the reaction Ru(dmbd)(CO)3* → Ru(dmbd)(CO)2* + CO* on Ru(10-15) precovered with 5.9 NH per nm², 1.69 nm² cell, dmbd: 2,3-dimethylbutadiene by harmonic transition-state theory on RPBE//rev-vdW-DF2 (remark: the barrier may be far too high, as the path may not begin at the reactant's lowest pose; the layer rearranges into a higher form than its reference, and a lower one may exist; the search may have missed a lower arrangement of the layer; the barrier may be far too high, as the top wasn't joined to the reactant; no saddle, as the path falls straight to the products; may be too fast, as any rise to the separated fragments isn't counted) → log10 of the reaction probability per collision from the gas (300 °C, if the layer doesn't block it) -6.0
elementary step (CH3)2NNH2* → CH3N(CH2)NH2* + H* on Cl-covered Mo(110) with 8.0 preadsorbed Cl atoms per nm², slab cell with a surface area of 1.12 nm² by harmonic transition-state theory on r²SCAN+rVV10//rev-vdW-DF2 (remark: the same calculation in rev-vdW-DF2 missed its lab check on clean surfaces' barriers; the barrier may be too high, as the path starts above the reactants' lowest state; may be too fast, as any rise to the separated fragments isn't counted) → log10 of the reaction probability per collision from the gas (300 °C, if the layer doesn't block it) -10.5